Calculated properties

tetragonal Cr3FeS4 in I-42m by MACE-MPA-0 (machine-learned potential) (remark: without LO-TO splitting) → highest phonon wavenumber at q = 0 (without LO–TO splitting) 317 cm^-1
tetragonal ZrPd5Ag2 in I4/mmm by MACE-MPA-0 (machine-learned potential) (remark: without LO-TO splitting) → highest phonon wavenumber at q = 0 (without LO–TO splitting) 183 cm^-1
orthorhombic Ti5C4N in Immm by MACE-MPA-0 (machine-learned potential) (remark: without LO-TO splitting) → highest phonon wavenumber at q = 0 (without LO–TO splitting) 668 cm^-1
BaSr2Lu2O6 in I4/mmm by MACE-MPA-0+D3(BJ) (machine-learned potential) (remark: without LO-TO splitting) → highest phonon wavenumber at q = 0 (without LO–TO splitting) 621 cm^-1